Computed values

Within r2SCAN, the 193Ir Mössbauer spectrum of iridium palladium boride (IrPd3B2) (#12) is found to have a quadrupole splitting (QS) at the Ir site of -3.82 mm/s, an electric field gradient (EFG) Vzz at iridium nuclei of -24.0 ×10²¹ V/m² and an iridium electric field gradient (EFG) asymmetry parameter of 0.44.

Nb on Zr's site in MgZrN2 (R-3m) was studied in r2SCAN with HSE06 band edges, where its (0/+) defect level above the top of the valence band equals 2.04 eV and its (0/+) defect level below the bottom of the conduction band equals 0.00 eV.

Within r2SCAN+SOC, holes in 6-MnP4 (P-1) (remark: The undoped crystal's own electrons and holes change the coefficient by 10 μV/K or more up to 10¹⁸ per cm³ at 600 K and up to 10¹⁹ at 900 K, and the second set's often at heavier doping and lower temperature too. Those values hang on the gap, and on giving electrons and holes the same relaxation time. r2SCAN usually makes a gap too narrow) is found to have a S (900 K, doping 1e+18 cm⁻³) of 114 μV K⁻¹.

Cu2HgSiTe2S2 (#5) was studied in r2SCAN, where its root-mean-square displacement of Cu along one axis at 298 K equals 0.132 Å, its root-mean-square displacement of Hg along one axis at 298 K equals 0.146 Å, its root-mean-square displacement of Si along one axis at 298 K equals 0.092 Å, its root-mean-square displacement of Te along one axis at 298 K equals 0.100 Å and its root-mean-square displacement of S along one axis at 298 K equals 0.101 Å.

Au2Am(SO4)4 (#12) was studied in r2SCAN shifted to the HSE06 gap, where its linear absorption coefficient (direct transitions, 589 nm) equals 23 per μm.

Within r2SCAN+SOC, CoNi2 (P21/m) is found to have a magnetic anisotropy energy density of 0.46 MJ/m³, a magnetic anisotropy ΔE of 0.030 meV per magnetic atom, a magnetocrystalline anisotropy field μ₀H_A of 0.95 T, a magnetic hardness parameter κ of 0.63 and a theoretical (BH)_max of 293 kJ/m³.

Ca2Au3Ga6 intermetallic (#189) was studied in r2SCAN, where its electric field gradient (EFG) Vzz at gold nuclei equals -13.7 ×10²¹ V/m² and its gold electric field gradient (EFG) asymmetry parameter equals 0.56.

YMg2Pt2 (I4/mmm) was studied in r2SCAN, where its electric field gradient (EFG) Vzz at platinum nuclei equals -23.5 ×10²¹ V/m² and its platinum electric field gradient (EFG) asymmetry parameter equals 0.00.